{"formula": "(111) slab in vacuum with 5 cation layers cleaved from bulk cubic HfO2 (space group P-43m)", "case": "no adsorbates, symmetry imposed", "xc": "LDA on r2SCAN+rVV10 geometries", "remark": "not checked against measurements", "bulk energy of the parent phase with respect to monoclinic P21/c bulk [meV per cation]": 127.7}